amorphous HfO2 surface at a coverage of 6.7 OH per nm², N atom (in C6H19AlN3; bonded to 2 C and Al, and to Hf of the surface) of reacted Al(NMe2)3 (turned into C6H19AlN3 (with H from the slab, on Hf and O)), adsorbed at an areal density of 0.84/nm² by r²SCAN ΔSCF on r²SCAN+rVV10 geometries (remark: its lab check passed, but had no case like this; one small patch, and a learned potential made the glass; other products may be lower) -> N 1s core-level binding energy (CLBE, from the surface's pre-adsorption vacuum level, aligned to one measured peak) 403.60 eV
adsorbate-free β-Si3N4(0001), N atom (bonded to 2 C and Ta; one of 3 alike) of intact adsorbed Ta(NMe2)5, adsorbed at an areal density of 0.67/nm² by HSE06 ΔSCF on r²SCAN+rVV10 geometries (remark: its lab check passed, but had no case like this; the surface is metastable, as it has a lower form; at best metastable, as a reacted form is lower) -> N 1s core-level binding energy (CLBE, from the surface's pre-adsorption vacuum level, aligned to one measured peak) 404.15 eV, N 1s binding energy shift relative to the substrate peak 1.49 eV
α-cristobalite SiO2(101) with 4.9 Q³ silanols/nm², N atom (in a molecule with no bond to the surface; bonded to 2 C and Zr; one of 4 alike) of intact adsorbed Zr(NEtMe)4, adsorbed at an areal density of 0.61/nm² by HSE06 ΔSCF on r²SCAN+rVV10 geometries (remark: its lab check passed, but had no case like this; at best metastable, as a reacted form is lower) -> N 1s core-level binding energy (CLBE, from the surface's pre-adsorption vacuum level, aligned to one measured peak) 402.98 eV